Computed values

Task: estimate the PBEsol result for monoclinic TaNb3As2P2 (Cm, monoclinic) (-0.5% equibiaxial strain in (001)).
Answer: energy relative to the unstrained cell 0.776 meV/atom and mean in-plane stress, positive in tension -1.474 GPa